r2SCAN+rVV10 gives the reaction MoO2Cl2 → MoO2Cl* + Cl* at a full inhibitor layer of benzaldehyde (bound by benzaldehyde → benzaldehyde*; 2.2 per nm²), less one molecule per cell, on clean TiN(100) (cell footprint 1.78 nm²) (remark: not checked against measurements) a transition-state energy referenced to the reactants at infinite separation of -3.69 eV, an Ea from the adsorbed state of 1.05 eV, a ΔETS = ETS(with inhibitor) − ETS(without inhibitor), best site on each surface of 0.26 eV and a reaction energy from the separated reactants to the adsorbed products of -3.81 eV.
optB88-vdW//r2SCAN+rVV10 predicts that the reaction [C6H5O]* + HfCl4 → Cl* + [C6H5O]HfCl3* at a full inhibitor layer of phenol (bound by phenol → C6H5O* + ½ H2; 2.7 per nm²) on bare tungsten(110) (cell footprint 1.48 nm²) (remark: not checked against measurements; the top may be a constrained point on the way into the layer) has a transition-state energy referenced to the reactants at infinite separation of -0.67 eV.